Simulation summary

At the r2SCAN+rVV10 level, InGaO3(0001) covered by LaYO3(110) shows a work of interfacial separation of 3.02 J/m^2, a shortest interatomic distance across the interface of 1.82 Å and an interface dipole of -2.16 eV.
At the r2SCAN+rVV10 level, the Pd(111)/AlN(10−10) interface (remark: this method failed its lab check) shows a work of separation (WoS) of 2.64 J/m^2, a Wad (capped at 2γ_metal) of 2.64 J/m^2 and an equilibrium wetting angle θeq of 67 degrees.